crystal & system & functional & remark & final-state energy relative to the isolated neutral passivated site and gas-phase H₂O [eV] \\
\hline
O3≡Si• dangling bond near the SiO₂/Si₀.₅Ge₀.₅(001) interface, with the Si₀.₅Ge₀.₅ pseudomorphically strained to Si & 3.6 Å into the amorphous SiO2 from interface 2, total charge 0, reaction: Si-H + H2O → Si-OH + H2 & RPBE & one path at one site in one model; an end point may not be fully relaxed; the products have a lower arrangement; not checked against measurements & -0.14 \\
arsenic dangling bond with two Ga and one In back-bond neighbors near the interface between Al₂O₃ and In₀.₅Ga₀.₅As(110) & 1.1 Å into the In0.5Ga0.5As from interface 2, the lower (110) face of In0.5Ga0.5As against Al2O3, total charge 0, reaction: As-H + H2O → As-OH + H2 & r2SCAN+rVV10 & one path at one site in one model; an end point may not be fully relaxed; not checked against measurements & 0.38 \\